First-principles data

Compound, Case, Functional, Remark, E_vac − EF [eV], ΔΦ relative to the unmodified surface [eV]
"F-adsorbed Rh(111) (θ = 4.0 F/nm², initially adsorbate-free surface)", surface unit cell of 0.75 nm², rev-vdW-DF2//r2SCAN+rVV10, r2SCAN+rVV10 missed its lab check on level shifts; r2SCAN+rVV10's magnetism here may be an artefact, 6.01, 0.57